reaction CaH2(g) → CaH(g) + H(g) / r²SCAN-D4//ωB97X-D3(BJ) (remark: not checked against measurements) / bond dissociation energy at 0 K 2.45 eV
reaction MoI2(g) → MoI(g) + I(g) / B2GP-PLYP-D3(BJ)//ωB97X-D3(BJ) (remark: not checked against measurements) / bond dissociation energy at 0 K 2.67 eV
unimolecular decomposition of (CH2SiH3)2 to 2 CH2SiH3 in the gas phase, parent molecule: 1,4-disilabutane / B2GP-PLYP-D3(BJ)//ωB97X-D3(BJ) (remark: not checked against measurements) / bond dissociation energy at 0 K 3.45 eV
the gas-phase dissociation AsH2(vinyl) → AsH2 + C2H3 / r²SCAN-D4//ωB97X-D3(BJ) (remark: not checked against measurements) / bond dissociation energy at 0 K 2.81 eV
dissociation of gaseous InCl3(CO) into InCl3 and CO / CCSD(T)//ωB97X-D3(BJ) (remark: not checked against measurements) / bond dissociation energy at 0 K 0.34 eV
reaction Zr(O)H2(g) → Zr(O)H(g) + H(g) / ωB97M-V//ωB97X-D3(BJ) (remark: not checked against measurements) / bond dissociation energy at 0 K 3.04 eV
reaction CF2ICF2I(g) → CF2ICF2(g) + I(g), parent molecule: tetrafluoro-1,2-diiodoethane / B2GP-PLYP-D3(BJ)//ωB97X-D3(BJ) (remark: not checked against measurements) / bond dissociation energy at 0 K 2.09 eV
the gas-phase dissociation CF3COMe → CF3CO + CH3, parent molecule: 1,1,1-trifluoroacetone / PBE0-D3(BJ)//ωB97X-D3(BJ) (remark: not checked against measurements) / bond dissociation energy at 0 K 3.76 eV
reaction VO2Br(g) → VOBr(g) + O(g) / CCSD(T)//ωB97X-D3(BJ) (remark: not checked against measurements; some of this molecule's thresholds have a large triples correction) / bond dissociation energy at 0 K 5.79 eV
the gas-phase dissociation Hf(SiH3)Cl3 → HfCl3 + SiH3 / r²SCAN-D4//ωB97X-D3(BJ) (remark: not checked against measurements) / bond dissociation energy at 0 K 2.50 eV
gas-phase dissociation Se(NH2)(OiPr) → Se(OiPr) + NH2 / B2GP-PLYP-D3(BJ)//ωB97X-D3(BJ) (remark: not checked against measurements) / bond dissociation energy at 0 K 2.48 eV
dissociation of gaseous Ni(CO)3 into Ni(CO)2 and CO / ωB97M-V//ωB97X-D3(BJ) (remark: not checked against measurements) / bond dissociation energy at 0 K 1.28 eV
gas-phase dissociation TeMe → Te + CH3 / CCSD(T)//ωB97X-D3(BJ) (remark: not checked against measurements) / bond dissociation energy at 0 K 2.19 eV
reaction ReO3Br(g) → ReO3(g) + Br(g) / r²SCAN-D4//ωB97X-D3(BJ) (remark: not checked against measurements) / bond dissociation energy at 0 K 3.81 eV
the gas-phase dissociation MoCl3 → MoCl2 + Cl / r²SCAN-D4//ωB97X-D3(BJ) (remark: not checked against measurements) / bond dissociation energy at 0 K 4.05 eV
the gas-phase dissociation CH2tBu → Me2C=CH2 + CH3, parent molecule: neopentyl radical / r²SCAN-D4//ωB97X-D3(BJ) (remark: not checked against measurements) / bond dissociation energy at 0 K 0.84 eV
gas-phase dissociation SnH(vinyl) → Sn(vinyl) + H / ωB97M-V//ωB97X-D3(BJ) (remark: not checked against measurements) / bond dissociation energy at 0 K 2.62 eV
gas-phase dissociation HNEtMe → NHEt + CH3, parent molecule: ethylmethylamine / r²SCAN-D4//ωB97X-D3(BJ) (remark: not checked against measurements) / bond dissociation energy at 0 K 3.05 eV
gas-phase dissociation SnH2(NCMe) → SnH(NCMe) + H, NCMe: acetonitrile / ωB97M-V//ωB97X-D3(BJ) (remark: not checked against measurements) / bond dissociation energy at 0 K 2.72 eV
gas-phase dissociation NsBu2 → CH3CH2CHNCH(CH3)CH2CH3 + CH3, parent molecule: di-sec-butylaminyl radical / B2GP-PLYP-D3(BJ)//ωB97X-D3(BJ) (remark: not checked against measurements) / bond dissociation energy at 0 K 0.71 eV
reaction CH3I(g) → CH3(g) + I(g) / ωB97M-V//ωB97X-D3(BJ) (remark: not checked against measurements) / bond dissociation energy at 0 K 2.32 eV
gas-phase dissociation GaMe2(Me-amd) → GaMe(Me-amd) + CH3, Me-amd: N,N'-dimethylacetamidinato / ωB97M-V//ωB97X-D3(BJ) (remark: not checked against measurements) / bond dissociation energy at 0 K 3.33 eV
gas-phase dissociation IrCp(py) → Ir(py) + Cp, py: pyridine / PBE0-D3(BJ)//ωB97X-D3(BJ) (remark: not checked against measurements) / bond dissociation energy at 0 K 5.08 eV
gas-phase dissociation WO2H(OiPr) → WO2(OiPr) + H / B2GP-PLYP-D3(BJ)//ωB97X-D3(BJ) (remark: not checked against measurements) / bond dissociation energy at 0 K 3.45 eV
reaction PF2Cl(g) → PF2(g) + Cl(g) / B2GP-PLYP-D3(BJ)//ωB97X-D3(BJ) (remark: not checked against measurements) / bond dissociation energy at 0 K 3.58 eV
gas-phase dissociation i-C3F7I → CF3CFICF2 + F, parent molecule: heptafluoro-2-iodopropane / B2GP-PLYP-D3(BJ)//ωB97X-D3(BJ) (remark: not checked against measurements) / bond dissociation energy at 0 K 5.04 eV
the gas-phase dissociation C5F12 → CF3CFCF2CF2CF3 + F, parent molecule: perfluoropentane / B2GP-PLYP-D3(BJ)//ωB97X-D3(BJ) (remark: not checked against measurements) / bond dissociation energy at 0 K 4.80 eV
La + Cl dissociation channel of the isolated LaCl molecule / ωB97M-V//ωB97X-D3(BJ) (remark: not checked against measurements; includes a large, rough spin-orbit shift; a ground state's spin is unsure; spin-contaminated; an atom's spin-orbit lowering may be too small) / bond dissociation energy at 0 K 5.11 eV
gas-phase dissociation GaCl2(dmp) → GaCl2 + dmp, dmp: 3-dimethylaminopropyl / B2GP-PLYP-D3(BJ)//ωB97X-D3(BJ) (remark: not checked against measurements) / bond dissociation energy at 0 K 4.26 eV
the gas-phase dissociation OAc → CH3CO + O, parent molecule: the neutral radical of the acetato ligand / B2GP-PLYP-D3(BJ)//ωB97X-D3(BJ) (remark: not checked against measurements) / bond dissociation energy at 0 K 4.31 eV
gas-phase dissociation SnCl2(NHMe2) → SnCl2 + HNMe2 / r²SCAN-D4//ωB97X-D3(BJ) (remark: not checked against measurements) / bond dissociation energy at 0 K 1.18 eV
dissociation of gaseous BH3(OH2) into BH3 and H2O / ωB97M-V//ωB97X-D3(BJ) (remark: not checked against measurements) / bond dissociation energy at 0 K 0.48 eV